Computed values

Crystal, System, Method, Remark, Result
one Ta atom on free-standing monolayer h-BN with a single N vacancy, "where it lands from above, in a periodic sheet of 71 atoms", r2SCAN+rVV10, -, highest filled level relative to the vacuum (on the atom's side) -4.31 eV; lowest empty level relative to the vacuum (on the atom's side) -2.87 eV
single K atom on freestanding 1T-HfS₂ monolayer with one S vacancy in the top S layer, "adatom arriving from the upper side, at its relaxed position, 47-atom periodic layer", r2SCAN+rVV10, -, highest filled level relative to the vacuum (on the atom's side) -4.14 eV; lowest empty level relative to the vacuum (on the atom's side) -4.06 eV
"one Na atom on a free-standing 1H-WSe₂ monolayer with an Se tetravacancy, two adjacent sites vacant in both the top and bottom faces", "adsorption site, 77-atom periodic sheet", HSE06+rVV10 on r2SCAN+rVV10 geometries, -, highest filled level relative to the vacuum (on the atom's side) -4.91 eV; lowest empty level relative to the vacuum (on the atom's side) -4.01 eV
one Nb atom on a freestanding ML h-BN membrane with a tetra-vacancy (B site and its three nearest-neighbour sites empty), "adsorption site, 68-atom periodic sheet", r2SCAN+rVV10, -, highest filled level relative to the vacuum (on the atom's side) -3.71 eV; lowest empty level relative to the vacuum (on the atom's side) -2.47 eV
one Pt atom on unsupported monolayer h-BN with a di-vacancy defect, "adsorption site, 70-atom periodic sheet", HSE06+rVV10 on r2SCAN+rVV10 geometries, -, highest filled level relative to the vacuum (on the atom's side) -6.17 eV; lowest empty level relative to the vacuum (on the atom's side) -4.11 eV
one Li atom on free-standing monolayer 1H-MoS2 with one S vacancy in the upper face, "where it lands from above, in a periodic sheet of 80 atoms", r2SCAN+rVV10, -, highest filled level relative to the vacuum (on the atom's side) -5.08 eV; lowest empty level relative to the vacuum (on the atom's side) -4.49 eV
"one V atom on free-standing monolayer 1T-PtSe2 with two Se vacancies, one in each face and as close as they can be", "where it lands, in a periodic sheet of 46 atoms", HSE06+rVV10 on r2SCAN+rVV10 geometries, -, highest filled level relative to the vacuum (on the atom's side) -5.69 eV; lowest empty level relative to the vacuum (on the atom's side) -4.51 eV
single Ni atom on unsupported pristine trigonal-prismatic (1H) monolayer MoS₂ at 4% equibiaxial tensile strain, "adsorption site, 81-atom periodic sheet", r2SCAN+rVV10, -, highest filled level relative to the vacuum (on the atom's side) -5.66 eV; lowest empty level relative to the vacuum (on the atom's side) -4.85 eV
single In atom on freestanding 1T-SnS₂ monolayer with one S vacancy in the top S layer, "adatom arriving from the upper side, at its relaxed position, 47-atom periodic layer", r2SCAN+rVV10, -, highest filled level relative to the vacuum (on the atom's side) -5.43 eV; lowest empty level relative to the vacuum (on the atom's side) -5.04 eV
one Cu atom on free-standing monolayer 1T-PtSe2 with one Pt vacancy, "where it lands from above, in a periodic sheet of 47 atoms", HSE06+rVV10 on r2SCAN+rVV10 geometries, the spin state depends on the k-mesh, highest filled level relative to the vacuum (on the atom's side) -5.04 eV; lowest empty level relative to the vacuum (on the atom's side) -4.48 eV
Nb single atom + V_S(top) in free-standing 1H-WS₂ monolayer, "adatom arriving from the upper side, at its relaxed position, 80-atom periodic layer", r2SCAN+rVV10, -, highest filled level relative to the vacuum (on the atom's side) -4.76 eV; lowest empty level relative to the vacuum (on the atom's side) -3.84 eV
"Li/h-BN free-standing monolayer with a pentagon-heptagon grain boundary, tilt angle 21.8°, homoelemental N-N bonds (one Li atom)", "adatom arriving from the upper side, at its relaxed position, 96-atom periodic layer", HSE06+rVV10 on r2SCAN+rVV10 geometries, "the cell has a second, opposite boundary", highest filled level relative to the vacuum (on the atom's side) -2.88 eV; lowest empty level relative to the vacuum (on the atom's side) -2.16 eV
one Fe atom on free-standing monolayer 1H-MoS2 with one S vacancy in the upper face, "where it lands from above, in a periodic sheet of 80 atoms", r2SCAN+rVV10, -, highest filled level relative to the vacuum (on the atom's side) -5.03 eV; lowest empty level relative to the vacuum (on the atom's side) -4.64 eV
one Pt atom on substrate-free monolayer 1H-MoSe₂ with an isolated O_Se point defect in the top Se sublayer, "adatom arriving from the upper side, at its relaxed position, 81-atom periodic layer", r2SCAN+rVV10, -, highest filled level relative to the vacuum (on the atom's side) -5.37 eV; lowest empty level relative to the vacuum (on the atom's side) -3.98 eV
single Mo atom on free-standing ML 1T-ZrS₂ with a top-bottom S vacancy pair at the shortest possible separation, "adsorption site, 46-atom periodic sheet", HSE06+rVV10 on r2SCAN+rVV10 geometries, -, highest filled level relative to the vacuum (on the atom's side) -5.42 eV; lowest empty level relative to the vacuum (on the atom's side) -4.89 eV
free-standing monolayer h-BN with a Stone-Wales defect, 72-atom supercell of the sheet, r2SCAN+rVV10, -, highest filled level relative to the vacuum (upper face) -5.66 eV; lowest empty level relative to the vacuum (upper face) -1.74 eV
"single Ir atom on suspended monolayer h-BN with a B monovacancy, 4% biaxial tension applied", "adsorption site, 71-atom periodic sheet", HSE06+rVV10 on r2SCAN+rVV10 geometries, -, highest filled level relative to the vacuum (on the atom's side) -5.86 eV; lowest empty level relative to the vacuum (on the atom's side) -2.49 eV
one Rh atom on free-standing monolayer h-BN with a divacancy, "where it lands, in a periodic sheet of 70 atoms", HSE06+rVV10 on r2SCAN+rVV10 geometries, -, highest filled level relative to the vacuum (on the atom's side) -5.51 eV; lowest empty level relative to the vacuum (on the atom's side) -3.66 eV
"free-standing monolayer 1H-MoS2 with two S vacancies, one in each face and as close as they can be, at 2% biaxial tension", 79-atom supercell of the sheet, r2SCAN+rVV10, -, highest filled level relative to the vacuum -5.95 eV; lowest empty level relative to the vacuum -5.02 eV
"one Ca atom on a perfect, vacancy-free 1T-HfS₂ ML sheet (freestanding)", "adsorption site, 48-atom periodic sheet", HSE06+rVV10 on r2SCAN+rVV10 geometries, the spin state depends on the k-mesh, highest filled level relative to the vacuum (on the atom's side) -3.99 eV; lowest empty level relative to the vacuum (on the atom's side) -3.73 eV
one Cr atom on free-standing monolayer h-BN with a four-atom hole (one B and its three neighbours), "where it lands, in a periodic sheet of 68 atoms", HSE06+rVV10 on r2SCAN+rVV10 geometries, -, highest filled level relative to the vacuum (on the atom's side) -3.01 eV; lowest empty level relative to the vacuum (on the atom's side) -2.39 eV
Pb single atom on defective free-standing 1H-WS₂ monolayer with a four-atom vacancy (1 W + 3 neighbouring S) cut from the upper side, "adatom arriving from the upper side, at its relaxed position, 77-atom periodic layer", r2SCAN+rVV10, -, highest filled level relative to the vacuum (on the atom's side) -5.02 eV; lowest empty level relative to the vacuum (on the atom's side) -4.56 eV
Cu single atom on defective free-standing 1H-WSe₂ monolayer with a four-atom vacancy (1 W + 3 neighbouring Se) cut from the upper side, "adatom arriving from the upper side, at its relaxed position, 77-atom periodic layer", HSE06+rVV10 on r2SCAN+rVV10 geometries, -, highest filled level relative to the vacuum (on the atom's side) -5.38 eV; lowest empty level relative to the vacuum (on the atom's side) -4.76 eV
single Ti atom on free-standing monolayer 1H-MoSe₂ with a V_MoSe6 vacancy complex (one Mo and its six Se neighbours missing), "adsorption site, 74-atom periodic sheet", HSE06+rVV10 on r2SCAN+rVV10 geometries, -, highest filled level relative to the vacuum (on the atom's side) -5.63 eV; lowest empty level relative to the vacuum (on the atom's side) -5.25 eV
single Sc atom on free-standing monolayer 1H-MoSe₂ with a V_MoSe6 vacancy complex (one Mo and its six Se neighbours missing), "adsorption site, 74-atom periodic sheet", r2SCAN+rVV10, -, highest filled level relative to the vacuum (on the atom's side) -5.23 eV; lowest empty level relative to the vacuum (on the atom's side) -4.89 eV
"one Sc atom on a perfect, vacancy-free 1T-ZrS₂ ML sheet (freestanding)", "adsorption site, 48-atom periodic sheet", HSE06+rVV10 on r2SCAN+rVV10 geometries, the spin state depends on the k-mesh, highest filled level relative to the vacuum (on the atom's side) -4.74 eV; lowest empty level relative to the vacuum (on the atom's side) -4.22 eV
lone potassium adatom on suspended monolayer 1H-WSe₂ with a tungsten monovacancy, "adatom arriving from the upper side, at its relaxed position, 80-atom periodic layer", HSE06+rVV10 on r2SCAN+rVV10 geometries, -, highest filled level relative to the vacuum (on the atom's side) -4.39 eV; lowest empty level relative to the vacuum (on the atom's side) -3.69 eV
"free-standing monolayer 1T-PtS2 with two S vacancies, one in each face and as close as they can be", in a periodic sheet of 46 atoms, r2SCAN+rVV10, -, highest filled level relative to the vacuum -6.14 eV; lowest empty level relative to the vacuum -5.29 eV
one Sn atom on defect-free freestanding single-layer 1H-MoSe₂, "adsorption site, 81-atom periodic sheet", r2SCAN+rVV10, -, highest filled level relative to the vacuum (on the atom's side) -4.65 eV; lowest empty level relative to the vacuum (on the atom's side) -3.96 eV
one Cu adatom on unsupported monolayer 1H-MoS₂ with both S sites of one vertical column occupied by O, "adsorption site, 81-atom periodic sheet", HSE06+rVV10 on r2SCAN+rVV10 geometries, -, highest filled level relative to the vacuum (on the atom's side) -4.62 eV; lowest empty level relative to the vacuum (on the atom's side) -4.12 eV
single In atom on free-standing monolayer 1H-WSe₂ with a V_WSe6 vacancy complex (one W and its six Se neighbours missing), "adsorption site, 74-atom periodic sheet", r2SCAN+rVV10, -, highest filled level relative to the vacuum (on the atom's side) -5.27 eV; lowest empty level relative to the vacuum (on the atom's side) -5.09 eV
"one Ag atom on a perfect, vacancy-free 1T-HfSe₂ ML sheet (freestanding)", "adsorption site, 48-atom periodic sheet", r2SCAN+rVV10, the spin state depends on the k-mesh, highest filled level relative to the vacuum (on the atom's side) -4.67 eV; lowest empty level relative to the vacuum (on the atom's side) -4.59 eV